When Ga$_2$YN$_3$ (P2$_1$/m) is calculated with r2SCAN meta-GGA, the average of the 6 shortest interatomic distances from the Ga site is 2.230 Å.
When GaSc$_5$N$_6$ (C2/m) is calculated with GGA-PBEsol, the average of the 6 shortest interatomic distances from the Ga site is 2.197 Å.
We ran DFT-LDA on GaScN$_2$ (C2/m) and found that its average of the 6 shortest interatomic distances from the Ga site is 2.144 Å.
We ran DFT-LDA on GaScY$_6$N$_8$ (C2/m) and found that its average of the 6 shortest interatomic distances from the Ga site is 2.283 Å.